Simulation summary

Ta2N (P-31m), W on Ta's site by r2SCAN meta-GGA → Bader charge of W 0.32 e, magnetic moment of W 0.0 μB, relaxation volume -1.7 Å³, shortest W-N distance 2.10 Å
amorphous In-Ga-Zn-O (In:Ga:Zn = 2:2:1), In atom (bonded to 5 O at 2.06 to 2.18 Å), sample 1, generated by quenching, no defect introduced by r²SCAN with semicore states (remark: such values missed their lab check, which had only other elements; a learned potential made the glass) → quadrupole coupling C_Q of ¹¹⁵In 190 MHz